Calculations on the Pd-Mg-Al compound Pd4Mg3Al (Im-3m, #229) with PET-OMAD-S (machine-learned potential) yield an atomic volume of 15.0 Å³/atom.

With r²SCAN+rVV10, we obtain for Al3Sc6InGa2N12 (P-1) (remark: doubtful: it includes the strain energy of another functional's geometry) an E_form of -1.49 eV/atom.

With SCAN+rVV10, we obtain for Ga substituting for Si (Ga_Si) (5-fold site) in lanthanum scandium palladium silicide (La2ScPd4Si3) (C222, #21) (1 in 9) (remark: doubtful: it includes the strain energy of another functional's geometry) a substitution energy E_sub of 0.22 eV.

With GGA-PBEsol, we obtain for a (100)-oriented surface of iron monoboride (Cmcm, #63) (4.2 Å film) a magnetization M of 0.73 μ_B/atom.

With HSE, we obtain for barium vanadium oxide (Ba3V4O13) (C2/c, #15) an E_form of -2.83 eV/atom.

Calculations on iron silver germanide (Fe5AgGe2) (R3m, #160) (close pair) with r²SCAN yield a density of states within about 0.4 eV of the Fermi energy of 0.643 states/eV per atom, a near-EF spin polarization of -50.10 %, a total spin magnetic moment of the cell of 26.62 μ_B and a largest on-site spin moment of 2.884 μ_B.

Calculations on Cl substituting for O (Cl_O) (site 3 of 4) in ZrSrGe2O7 (C2, #5) (1 in 21) with HSE yield a lattice constant a of 7.264 Å, a length of lattice vector b of 9.062 Å, a lattice parameter c of 4.988 Å, a mean distance between the dopant and the closest atom of 2.568 Å and a ΔV/V (per-atom volumes) of 4.387 %.

Calculations on a neutral Sb monovacancy (V_Sb) (4-fold site) in barium palladium tin antimonide (Ba2Pd4SnSb3) (P-4m2, #115) (30-atom cell, from the pure elements) with GGA-PBEsol yield a defect formation enthalpy ΔHf of 2.12 eV.